Calculated properties

Compound & Symmetry & Method & Remark & Result \\
\hline
NaTl2PaS4 & P2/m & HSE06 hybrid DFT & - & calculated smallest direct gap 2.25 eV; calculated fundamental gap including spin–orbit effects 1.54 eV; calculated minimum direct band gap with spin-orbit coupling 1.96 eV \\
MnCu5 & Cmmm & r2SCAN meta-GGA & - & wavelength of the reflectance dip 520 nm; reflectance R(λ_dip) 51 % \\
CaPtGaSn & Cmc21 & r2SCAN meta-GGA & - & cell volume per atom 20.8 Å^3/atom \\
CaRh6Sn6 & Immm & r2SCAN meta-GGA & - & perceptual lightness L* 74; CIELAB red-green coordinate a* 4; CIELAB b* 3; CIE 1976 a,b chroma 5 \\
CaCoBN & P4/nmm & r2SCAN meta-GGA & - & average Bader volume per Ca atom 11.5 Å³; average Bader volume per Co atom 12.6 Å³; average Bader volume per B atom 6.9 Å³; average Bader volume per N atom 16.1 Å³ \\
Ca4YbO(BO3)3 & Cm & r2SCAN meta-GGA & - & valence-band effective DOS at 300 K 4.6e+20 per cm³; energy offset ΔE to the next same-spin valence band 0.21 eV; absolute energy difference between the majority- and minority-spin VBMs 0.38 eV \\
CrNiAs & Pnma & r2SCAN meta-GGA & - & worst-axis ρ_0λ 49.1 ×10⁻¹⁶ Ω m²; spin polarization of the current 49 % \\
La2FePdO6 & C2/m & r2SCAN+U & - & C46 -25.3 GPa \\
Cs3AsO3S & P21/m & r2SCAN+rVV10 & - & electron DOS effective mass 0.46 m_0; effective density of states at the conduction band edge at 300 K 7.7e+18 per cm³; energy separation to the next conduction band 0.84 eV; effective mass of holes 7.8 m_0; density-of-states mass m_d* for holes 6.5 m_0; valence-band effective DOS at 300 K 4.2e+20 per cm³ \\
ScHf2Al9 & P4/mmm & r2SCAN meta-GGA & metallic, and in good metals electrons carry most of the heat & B/G ratio 1.41; longitudinal elastic wave velocity (v_l) 6.26 km/s; transverse wave speed c_T 3.78 km/s; mean acoustic wave velocity 4.18 km/s; Debye temperature 485 K; minimum lattice thermal conductivity 1.2 W/m-K \\
Ni2BiTe & Pbcm & r2SCAN meta-GGA & - & ε_2 at 0.5 eV excluding the intraband (Drude) term 116; ε_2 at 0.75 eV excluding the intraband (Drude) term 78; ε_2 at 1 eV excluding the intraband (Drude) term 44; ε_2 at 1.25 eV excluding the intraband (Drude) term 29; ε_2 at 1.5 eV excluding the intraband (Drude) term 21; ε_2 at 2 eV excluding the intraband (Drude) term 14 \\
Ti2MnB2 & Immm & r2SCAN meta-GGA & - & magnetic moment per atom 0.00 Bohr magnetons per atom \\